Calculations on 4H-elemental silver (starting from the P63/mmc structure) with SevenNet-0 (machine-learned potential) yield an energy relative to hcp of -0.090 meV/atom.
With revPBE, we obtain for bcc elemental iron (body-centred cubic before optimization) (remark: doubtful: it includes the strain energy of another functional's geometry) an energy relative to hcp of -138.4 meV/atom.
Calculations on Ti (space group Im-3m) with TPSS (remark: doubtful: it includes the strain energy of another functional's geometry) yield an energy relative to hcp of 117.5 meV/atom.
Calculations on Hf (hafnium metal) (space group Ibam) with PET-OMat-S (machine-learned potential) yield an energy relative to hcp of 41.58 meV/atom.